Simulation summary

Crystal & Space group & Case & Method & Defect formation energy [eV] \\
\hline
MnCo$_2$Ga$_4$ & P4/mmm, #123 & Va$_{Mn}$[0], 28-atom simulation cell, with respect to the elemental phases & SevenNet-l3i5 (machine-learned potential) & 0.01 \\